Calculated properties

cation-deficient wurtzite Al0.75Sc0.25N with 2.08% of cation sites vacant to compensate Si on 6.25% of cation sites, film orientation (0001), +1% biaxial strain, Al32Sc12Si3N48 simulation cell, one quasi-random structure; r²SCAN (remark: the same calculation in r2SCAN+rVV10 missed its lab check); square of the thickness-mode electromechanical coupling factor kt: 19.1 %
Mg-substituted wurtzite Al0.67Sc0.33N, 18.8% on cation sites, with 6.25% of N sites vacant to compensate, relaxed lattice parameters and positions (zero stress), one Al23Sc16Mg9N45 SQS, no configurational averaging; r2SCAN+rVV10 (remark: this method missed its lab check); square of the thickness-mode electromechanical coupling factor kt: 36.0 %
wurtzite Al0.75Sc0.25N with La on 8.33% of the cation sites, (0001) film at -1% biaxial strain, one quasi-random Al32Sc12La4N48 cell; LDA (remark: the same calculation in r2SCAN+rVV10 missed its lab check); square of the thickness-mode electromechanical coupling factor kt: 14.8 %
Ca and Ta co-doped wurtzite GaN (33.3% and 16.7% of cation sites, respectively), relaxed lattice parameters and positions (zero stress), one Ga24Ca16Ta8N48 SQS, no configurational averaging; PBEsol (remark: not checked against measurements; functionals disagree widely); square of the thickness-mode electromechanical coupling factor kt: 9.7 %
wurtzite-type GaN with lutetium substituted on 8.33% of the cation sites, film orientation (0001), +2% biaxial strain, Ga44Lu4N48 simulation cell, one quasi-random structure; r2SCAN+rVV10 (remark: not checked against measurements); square of the thickness-mode electromechanical coupling factor kt: 5.8 %
Mg and Ta co-doped wurtzite AlN (4.17% and 2.08% of cation sites, respectively), relaxed lattice parameters and positions (zero stress), one Al45Mg2TaN48 SQS, no configurational averaging; r²SCAN (remark: the same calculation in r2SCAN+rVV10 missed its lab check); square of the thickness-mode electromechanical coupling factor kt: 7.5 %
wurtzite AlN with Mg on 16.7% of the cation sites and Ti on 16.7% of the cation sites, stress-free, one quasi-random Al32Mg8Ti8N48 cell; r2SCAN+rVV10 (remark: this method missed its lab check); square of the thickness-mode electromechanical coupling factor kt: 11.9 %
wurtzite-type Al0.67Sc0.33N with gallium substituted on 33.3% of the cation sites, relaxed lattice parameters and positions (zero stress), one Sc16Al16Ga16N48 SQS, no configurational averaging; HSE06 (remark: the same calculation in r2SCAN+rVV10 missed its lab check); square of the thickness-mode electromechanical coupling factor kt: 14.0 %
Mg and Ta co-doped wurtzite AlN (25% and 12.5% of cation sites, respectively), film orientation (0001), -3% biaxial strain, Al30Mg12Ta6N48 simulation cell, one quasi-random structure; r²SCAN (remark: the same calculation in r2SCAN+rVV10 missed its lab check); square of the thickness-mode electromechanical coupling factor kt: 4.6 %
Zn and Ge co-doped wurtzite AlN (4.17% and 4.17% of cation sites, respectively), relaxed lattice parameters and positions (zero stress), one Al44Zn2Ge2N48 SQS, no configurational averaging; HSE06 (remark: the same calculation in r2SCAN+rVV10 missed its lab check); square of the thickness-mode electromechanical coupling factor kt: 6.3 %
cation-deficient wurtzite Al0.75Sc0.25N with 4.17% of cation sites vacant to compensate Zr on 12.5% of cation sites, relaxed lattice parameters and positions (zero stress), one Al28Sc12Zr6N48 SQS, no configurational averaging; r2SCAN+rVV10 (remark: this method missed its lab check); square of the thickness-mode electromechanical coupling factor kt: 22.1 %
Be and Sn co-doped wurtzite GaN (12.5% and 12.5% of cation sites, respectively), relaxed lattice parameters and positions (zero stress), one Ga36Be6Sn6N48 SQS, no configurational averaging; HSE06 (remark: not checked against measurements); square of the thickness-mode electromechanical coupling factor kt: 2.0 %
Zn and Ti co-doped wurtzite AlN (12.5% and 12.5% of cation sites, respectively), relaxed lattice parameters and positions (zero stress), one Al36Zn6Ti6N48 SQS, no configurational averaging; LDA (remark: the same calculation in r2SCAN+rVV10 missed its lab check); square of the thickness-mode electromechanical coupling factor kt: 10.6 %
wurtzite-type Al0.75Sc0.25N with lanthanum substituted on 16.7% of the cation sites, film orientation (0001), +2% biaxial strain, Al28Sc12La8N48 simulation cell, one quasi-random structure; PBEsol (remark: the same calculation in r2SCAN+rVV10 missed its lab check); square of the thickness-mode electromechanical coupling factor kt: 22.8 %
wurtzite-type BeO with magnesium substituted on 4.17% of the cation sites, relaxed lattice parameters and positions (zero stress), one Be46Mg2O48 SQS, no configurational averaging; HSE06 (remark: not checked against measurements); square of the thickness-mode electromechanical coupling factor kt: 0.6 %
wurtzite GaN with Mg on 16.7% of the cation sites and Si on 16.7% of the cation sites, (0001) film at 0% biaxial strain, one quasi-random Ga32Mg8Si8N48 cell; PBEsol (remark: not checked against measurements); square of the thickness-mode electromechanical coupling factor kt: 2.4 %